{"compound": "B₂AsBi", "space_group": "P4̄m2, #115", "method": "DFT-PBEsol", "remark": "without LO-TO splitting", "highest zone-center phonon [cm⁻¹]": 633}
{"compound": "Al₄NPAs₂", "space_group": "P4̄2m, #111", "system": "(001) biaxial strain, ε = +2%", "method": "DFT-r2SCAN", "lowest optical phonon at the zone centre (negative if imaginary) [cm⁻¹]": 121.2}
{"compound": "TaGe₂ (tantalum digermanide)", "space_group": "I4/mmm, #139", "system": "with the lattice vectors of MoGe₂", "experiment": "unstrained TaGe2 (CrSi2 type, P6222): resistivity 35 μΩ cm (298 K); unstrained TaGe2 (P6222): resistivity 70.5 μΩ cm (298 K)", "method": "DFT-PBEsol", "resistivity from phonons at 300 K (in the basal plane) [μΩ cm]": 7.180, "resistivity from phonons at 300 K (along c) [μΩ cm]": 10.15, "electron-phonon coupling constant λ": 0.225, "electrons' mean free path at 300 K [nm]": 17.23}
{"compound": "PdCo₂Mn", "space_group": "P4mm, #99", "method": "HLE17", "density of states within about 0.2 eV of the Fermi level [states/eV per atom]": 0.636, "mean Fermi velocity [10⁵ m/s]": 3.468, "spin polarisation near the Fermi level [%]": -65.79, "largest spin moment on one atom [μB]": 3.962}